{"compound": "Pd4Ti3", "space_group": "I4/mmm, #139", "system": "(101) surface plane, 9.6 Å thick film", "method": "rev-vdW-DF2", "remark": "doubtful: it includes the strain energy of another functional's geometry", "surface energy [J/m2]": 2.17}
{"compound": "A15 PdV3", "space_group": "Pm-3n, #223", "system": "Ru_{Pd} center, 1 out of 8", "method": "SevenNet-0 (machine-learned potential)", "substitution energy [eV]": -0.63}
{"compound": "Al5AsTeSe3", "space_group": "Imm2", "method": "PET-OMAD-S (machine-learned potential)", "remark": "doubtful: the cell and its end members may not have kept one structure", "energy of mixing from Al5AsSe4 and Al5AsTe4 in the Immm structure [meV/atom]": 13.48}
{"compound": "CdHg3S3Se", "space_group": "R3m, #160", "method": "Stillinger-Weber (force field)", "transverse speed of sound in a polycrystal [km/s]": 1.915, "elastic Debye temperature [K]": 216.0}
{"compound": "Co3FeSc4", "space_group": "I4/mmm, #139", "system": "Rh_{Co} center (site 1 of 2), 1 out of 12", "method": "DFT-r2SCAN", "lattice constant a [Å]": 4.393, "lattice constant c [Å]": 12.41, "mean distance from the doped site to its 8 nearest neighbours [Å]": 2.710, "change in volume per atom [%]": 0.821}
{"compound": "Cs2H2Pd", "space_group": "Pnnm, #58", "system": "(001) surface plane, 13.6 Å thick film", "method": "DFT (LDA)", "ionization energy [eV]": 3.28}
{"compound": "Au2Cu3Pt2", "space_group": "P-1, #2", "system": "(010) surface plane, 10.7 Å thick film", "method": "r2SCAN+SOC", "density of states within about 0.2 eV of the Fermi level [states/eV per atom]": 0.470}
{"compound": "Al7Pd2Y3", "space_group": "R-3m, #166", "method": "DFT-r2SCAN", "lattice constant a [Å]": 5.492, "lattice constant c [Å]": 25.92}
{"compound": "dimagnesium silicate", "space_group": "Fddd, #70", "system": "(010) surface plane, 9.3 Å thick film", "method": "DFT-HSE06", "ionization energy [eV]": 8.57}
{"compound": "Ta2CSeS", "space_group": "P2/m", "method": "vdW-DF-cx", "density of states within about 0.4 eV of the Fermi level [states/eV per atom]": 0.240}
{"compound": "Mo2NbSe8W", "space_group": "Imm2, #44", "system": "neutral v_{Se} center (site 2 of 4), supercell size: 24 atoms, reference: pure elements", "method": "optB88-vdW", "remark": "doubtful: it includes the strain energy of another functional's geometry", "formation energy [eV]": 2.99}
{"compound": "Ga2SbSr5", "space_group": "Fmmm, #69", "system": "neutral v_{Sr} center (14-fold site), supercell size: 32 atoms, reference: pure elements", "method": "MACE-MPA-0 (machine-learned potential)", "formation energy [eV]": 0.77}